| compound | system | theory | remark | O K-edge XANES onset energy at σ = 0.25 Mb [eV] | center of gravity of the O K-edge absorption from 528 to 548 eV [eV] | O K-edge XAS peak position (1st of 5 peaks) [eV] | E$_{peak}$ (O K-edge XAS, 2nd of 5 peaks) [eV] | position of the 3rd of 5 oxygen K-edge X-ray absorption peaks [eV] | O K-edge XANES peak energy (peak 4 of 5) [eV] |
|---|---|---|---|---|---|---|---|---|---|
| a-In-Zn-O (cation ratio In:Zn = 1:5) | O atom (neighbours Zn at 1.96 Å (which has 4 O), In at 2.13 Å (5 O), In at 2.20 Å (6 O), Zn at 2.23 Å (5 O)), quenched structure 5, no defects, broadening of 1 eV, energy axis shifted so the ZnO peak matches experiment | r2SCAN with half a core hole | such values missed their lab check; a learned potential made the glass | 531.09 | 538.38 | 532.8 | 535.5 | 538.4 | 540.3 |